Computed values

ν-SmBO3, (100) surface plane, top layer 2 O, then Sm, from the bulk band edges; DFT (r2SCAN) (remark: 4f levels left out); ionization potential 5.96 eV
monoclinic Rb2LiLa(BO3)2 in #14, (010) surface plane, top layer 2 O, then B, from the bulk band edges; hybrid DFT (HSE06); ionization potential 6.40 eV
orthorhombic RbF·H2O in #62, (011) surface plane, top layer H, then O, H and Rb, from the bulk band edges; hybrid DFT (HSE06); ionization potential 7.13 eV
orthorhombic ordered Mg0.25Cd0.75Te in #38, (010) surface plane, top layer half a plane of Cd2Te2, then MgCdTe2, from the bulk band edges; r2SCAN+rVV10; ionization potential 5.78 eV
tetragonal YOF in P4/nmm, (001) surface, ending in F over Y, from the bulk band edges; DFT (r2SCAN); ionization potential 10.91 eV
monoclinic Ca2CuF8 in #12, (20-1) surface plane, top layer F, then F and Ca, from the bulk band edges; hybrid DFT (HSE06) (remark: The electron affinity lies outside the usual range, so it may be wrong); ionization potential 10.40 eV
K3(CO3)F in R-3c, (11-20) surface, ending in 2 K over O, from the bulk band edges; hybrid DFT (HSE06); ionization potential 4.68 eV
orthorhombic Al2GeO5 in #63, (010) surface plane, top layer 2 O, then 2 Al, from the bulk band edges; DFT (r2SCAN); ionization potential 8.72 eV
rhombohedral CaGa2As2 in #166, (01-12) surface plane, top layer half a plane of Ca, then Ga, from the bulk band edges; DFT (r2SCAN); ionization potential 2.37 eV
cubic Na3SbO3 in #217, (100) surface plane, top layer Na, then 2 Na, from the bulk band edges; DFT (r2SCAN); ionization potential 4.25 eV
monoclinic VF4 in #14, (20-1) surface plane, top layer F, then F, F, V and F, from the bulk band edges; r2SCAN+U+rVV10; ionization potential 8.95 eV
orthorhombic CaYCuSe2S in #63, (001) surface plane, top layer half a plane of CaCuS, then Se, from the bulk band edges; DFT (r2SCAN); ionization potential 4.94 eV
Ca3VN3 in Cmcm, (010) surface, ending in 3 Ca over 3 N, from the bulk band edges; DFT (r2SCAN); ionization potential 2.33 eV
La3YO6 in R-3, (21-34) surface, ending in LaO over LaO and La2Y2O8, from the bulk band edges; hybrid DFT (HSE06); ionization potential 5.39 eV
TiWO4 in P2/m, (001) surface, ending in O over Ti, O, O, Ti, O, O and W, from the bulk band edges; r2SCAN+U; ionization potential 6.04 eV
arsenopyrite-type FeSbS, (001) surface plane, top layer Sb, then S, from the bulk band edges; hybrid DFT (HSE06); ionization potential 4.98 eV
Ho3CuSiS7 in P63, (11-20) surface, ending in Ho over HoS, from the bulk band edges; DFT (r2SCAN) (remark: 4f levels left out); ionization potential 4.60 eV
monoclinic BaP2 in #14, (10-1) surface plane, top layer half a plane of Ba, then Ba and P, from the bulk band edges; r2SCAN+rVV10; ionization potential 3.39 eV
CuRhSnS4 in Imma, (011) surface, ending in Cu over 4 S, from the bulk band edges; DFT (r2SCAN); ionization potential 6.29 eV
triclinic AgTa2F12 in #2, (101) surface plane, top layer 2 F, then F, from the bulk band edges; r2SCAN+rVV10; ionization potential 9.35 eV
orthorhombic Bi(HSeO3)(SeO3) in #36, (100) surface plane, top layer 2 O, then BiHSe2O2, from the bulk band edges; hybrid DFT (HSE06); ionization potential 6.89 eV
orthorhombic Sr5As4 in #64, (100) surface plane, top layer As, then 2 Sr, from the bulk band edges; r2SCAN+rVV10; ionization potential 4.63 eV
monoclinic Cs3NpO4(OH)2·3H2O in #15, (100) surface plane, top layer half a plane of CsO, then H, from the bulk band edges; hybrid DFT (HSE06); ionization potential 6.10 eV
Sr3W2O9 in C2/c, (110) surface, ending in half a plane of O over O, W, SrO, half a plane of O and SrO, from the bulk band edges; DFT (r2SCAN); ionization potential 6.66 eV
orthorhombic ordered Sr1.5Ca0.5Ge in #72, (010) surface plane, top layer Sr, then Ge, from the bulk band edges; DFT (r2SCAN); ionization potential 2.29 eV
tetragonal SmMg2H7 in #92, (101) surface plane, top layer H, then 2 H, from the bulk band edges; DFT (r2SCAN) (remark: 4f levels left out); ionization potential 5.75 eV
cubic BaTiO3 in #221, (100) surface plane, top layer half a plane of TiO2, then BaO, from the bulk band edges; DFT (r2SCAN); ionization potential 6.11 eV
Ruddlesden–Popper NaPrTiO4, (001) surface plane, top layer Na, then O, from the bulk band edges; hybrid DFT (HSE06) (remark: 4f levels left out); ionization potential 5.81 eV
trigonal ScInW2O8 in #164, (01-12) surface plane, top layer O, then O, from the bulk band edges; hybrid DFT (HSE06); ionization potential 7.50 eV
B-V2O5, (001) surface plane, top layer O, then O, from the bulk band edges; DFT (r2SCAN); ionization potential 7.90 eV
C16H26Cu2N4O12 in P-1, (10-1) surface, ending in H (out of CH3O2) over H (out of H2O), CH (out of CH2O), H, C, H, 2 H, H, O, HO (out of CH2O), C, HO (out of H2O), C3N, CH2O2 (out of CH3O2) and O, from the bulk band edges; r2SCAN+rVV10; ionization potential 4.86 eV
tetragonal CuIn2PSe2 in #119, (116) surface plane, top layer Se, then CuIn2P, from the bulk band edges; r2SCAN+rVV10; ionization potential 4.91 eV